Computed values

## a-Al$_{2}$O$_{3}$ with a surface OH coverage of 7.2 per nm², reaction [C5H7O2]* + MoCl5 → Cl* + [C5H7O2]MoCl4* at a full inhibitor layer of acetylacetone (enol) (bound by Hacac + OH* → C5H7O2* + H2O; 3.6 per nm²), less one molecule per cell,, 1.11 nm² cell
r²SCAN+rVV10 results
remark: an unconfirmed saddle; one patch of a glass that a learned potential made; the slab has a lower form
transition-state Mo–O distance (reacting atoms): 2.89 Å
transition-state Cl–Al distance (reacting atoms): 2.44 Å
transition-state Mo–Cl distance (reacting atoms): 2.39 Å
transition-state O–Al distance (reacting atoms): 1.94 Å